Simulation summary

r2SCANh, of the electrons alone, at long wavelengths run on trigonal Sr5Nb4O15 (P-3c1) finished: n_max − n_min = 0.129, refractive index = 2.068
r2SCAN run on Fe3NiAs4 (Pm) finished: formation energy = -0.13 eV/atom
r2SCAN+rVV10 run on orthorhombic Er7Ni2Te2 (Imm2) finished: formation energy = -0.77 eV/atom
a fit to the RPA's screening (on r2SCAN's bands) run on monoclinic Ba3Si2As4 (C2/c) finished: screening parameter μ = 1.16 Å⁻¹